Calculated properties

At the r²SCAN level, the (0001) surface of Hf2CuZn6 [P-3m1] (11.1 Å film) shows a surface energy per unit area of 1.29 J/m^2.
According to HSE, neutral antisite Ni on the Ti sublattice in TiNi5Si (titanium nickel silicide) [P4/mmm] (28-atom cell) has a density of states within about 0.4 eV of the Fermi energy of 0.150 states/eV per atom, a spin polarization ratio near the Fermi energy of -1.31 %, a net magnetic moment of the simulation cell (spin only) of 2.002 μB and a max. atomic spin moment ms of 1.394 μB.
According to r²SCAN, Hf incorporated on the Lu sublattice in Lu-Au-Al compound LuAuAl [P31m] (1 in 9) has a density of states within about 0.4 eV of the Fermi energy of 0.430 states/eV per atom.
At the PET-OMAD-S (machine-learned potential) level, Br incorporated on the Te sublattice (site 2 of 7) in HfPd3Te7Se [P3m1] (1 in 21) (remark: doubtful: it includes the strain energy of another functional's geometry) shows a substitution energy of -0.27 eV.
At the HSEsol level, the (10-10) surface of WTi2O6 [P-31m] (12.9 Å film) shows a theoretical bandgap of 0.00 eV.
At the SevenNet-l3i5 (machine-learned potential) level, Mo3AsP2 [R32] shows a compression modulus of 188 GPa.
At the r²SCAN level, YNiP (yttrium nickel phosphide) [P63/mmc] shows a density of states within about 0.4 eV of the Fermi energy of 0.441 states/eV per atom.
According to HSE, the (110) surface of Ti5Ru4Ga [P4/mmm] (6.5 Å film) (remark: doubtful: it includes the strain energy of another functional's geometry) has a surface energy per unit area of 2.56 J/m^2.
According to r²SCAN, the (111) surface of Mn [Pm-3n] (4.1 Å film) has a density of states within about 0.2 eV of the Fermi energy of 0.623 states/eV per atom, a spin polarization ratio near the Fermi energy of -46.87 % and a max. atomic spin moment ms of 4.236 μB.
At the PBEsol+U level, Mn incorporated on the Si sublattice (site 2 of 2) in alpha-SrSiO3 [C2/c] (1 in 6) shows a net magnetic moment of the simulation cell (spin only) of 3 μB and a max. atomic spin moment ms of 2.758 μB.
According to r²SCAN, Ge substituting for Sn in Au7AgIn2Sn2 [C2/m] (1 in 4) (remark: doubtful: it includes the strain energy of another functional's geometry) has a substitution energy of 0.62 eV.
According to HSE, the (100) surface of Na2AgAsS4 [I-4] (3.5 Å film) has an EA of 3.43 eV.